r²SCAN run on Li3Sc2HfS6 [C2/m, #12] finished: resistivity times mean free path along worst axis = 57.7 ×10⁻¹⁶ Ω m²
r²SCAN run on Sc10Bi3Te3 [P-62m] finished: bulk modulus = 72 GPa
r²SCAN run on PdAg3 [Pm-3m, #221] finished: interband ε2 (0.5 eV) = 1.3, interband ε2 (0.75 eV) = 2.3, interband ε2 (1 eV) = 13, interband ε2 (1.25 eV) = 10, interband ε2 (1.5 eV) = 12, interband ε2 (2 eV) = 10
r²SCAN run on Rb4KHg3F12 [Im-3m] finished: nearest neighbours (Hg–F) = 2.12 Å, nearest neighbours (K–F) = 2.46 Å, nearest neighbours (Rb–F) = 3.24 Å
r2SCAN+rVV10 run on C6H4BrNO3 [P21/c, #14] finished: electrons per atom (filled shells, C 2p) = 2.6, band centre from the valence band top (filled shells, C 2p) = -5.32 eV, electrons per atom (filled shells, H 1s) = 0.7, band centre from the valence band top (filled shells, H 1s) = -6.65 eV, electrons per atom (filled shells, O 2p) = 4.3, band centre from the valence band top (filled shells, O 2p) = -4.41 eV
r²SCAN run on Mn6Ga2CN [Fm-3m, #225] finished: wavelength (dip in reflectance) = 720 nm, reflectance (dip in reflectance) = 49 %
r²SCAN run on Hf4ZnGaN2 [P-6m2, #187] finished: bulk modulus = 163 GPa
r²SCAN run on Sc2Se [P-3m1, #164] finished: permittivity at 633 nm (ε1) = 3.1, permittivity at 633 nm (ε2) = 11